Calculated properties

With r2SCAN meta-GGA, we obtain for Ta (Im-3m) (under a constant hydrostatic tension of 2 GPa, in tension along [111], other stresses relaxed, stress and strain counted from the hydrostatic state) (remark: the structure may change to another form before the highest stress; past the first instability in r2SCAN) a shortest Ta-Ta distance (among the unstrained crystal's neighbours, at the highest stress) of 2.8 Å and a longest Ta-Ta distance (among the unstrained crystal's neighbours, at the highest stress) of 3.95 Å.